r2SCAN+rVV10 gives rhombohedral PdCoO₂(01-12) grown on tetragonal GeO₂(110) a shortest nearest-neighbor distance across the interface of 1.98 Å and an interface dipole potential of -0.808 eV.
r2SCAN+rVV10 gives hexagonal MoSe₂(0001) grown on cubic Si(111), fit 2 a shortest nearest-neighbor distance across the interface of 2.61 Å.
r2SCAN+rVV10 predicts that hexagonal Ta₂GaC(0001) grown on monoclinic La₂Si₂O₇(011) has a shortest nearest-neighbor distance across the interface of 2.15 Å and an interface dipole potential of 3.14 eV.
r2SCAN+rVV10 predicts that cubic LaRh₂(110) grown on orthorhombic GeSe(001) has a shortest nearest-neighbor distance across the interface of 2.38 Å and an interface dipole potential of -1.53 eV.
r2SCAN+rVV10 predicts that cubic MgAg(100) grown on orthorhombic BaSi₂O₅(100), fit 2 has a shortest nearest-neighbor distance across the interface of 2.23 Å and an interface dipole potential of 2.03 eV.
r2SCAN+rVV10 gives monoclinic Nb₂Se₃(10-1) grown on rock-salt LiI(110) a shortest nearest-neighbor distance across the interface of 2.99 Å and an interface dipole potential of 0.148 eV.
r2SCAN+rVV10 gives cubic Ir(100) grown on monoclinic Al₂O₃(100) a shortest nearest-neighbor distance across the interface of 2.30 Å and an interface dipole potential of 1.36 eV.
r2SCAN+rVV10 predicts that fcc Ag(100) grown on hexagonal GdInO₃(10-10) has a shortest nearest-neighbor distance across the interface of 2.28 Å and an interface dipole potential of 0.618 eV.
r2SCAN+rVV10 gives cubic ScS(100) grown on orthorhombic ZrGeTe₄(010) a shortest nearest-neighbor distance across the interface of 2.79 Å and an interface dipole potential of -1.63 eV.
r2SCAN+rVV10 gives Pnma PtSi(100) on P42/nmc ZrO2(001) a shortest nearest-neighbor distance across the interface of 1.68 Å and an interface dipole potential of 0.824 eV.
r2SCAN+rVV10 gives cubic ZrN(100) grown on tetragonal CaO₂(001) a shortest nearest-neighbor distance across the interface of 1.96 Å and an interface dipole potential of -3.56 eV.
r2SCAN+rVV10 predicts that monoclinic MgV₂O₆(001) grown on trigonal SiO₂(10-10), fit 3 has a shortest nearest-neighbor distance across the interface of 1.62 Å.
r2SCAN+rVV10 gives P42/mnm TaO2(100) on Pnma InSbS3(001) a shortest nearest-neighbor distance across the interface of 2.38 Å and an interface dipole potential of -0.257 eV.
r2SCAN+rVV10 gives bcc Ta(110) grown on tetragonal Sr₄P₂O(001), fit 3 a shortest nearest-neighbor distance across the interface of 2.71 Å and an interface dipole potential of 3.27 eV.
r2SCAN+rVV10 predicts that cubic LiZn(100) grown on rocksaline MgMoN₂(10-14), fit 2 has a shortest nearest-neighbor distance across the interface of 1.93 Å and an interface dipole potential of -0.418 eV.
r2SCAN+rVV10 gives fcc Cu(111) grown on hexagonal Al₅C₃N(0001) a shortest nearest-neighbor distance across the interface of 2.32 Å and an interface dipole potential of 1.65 eV.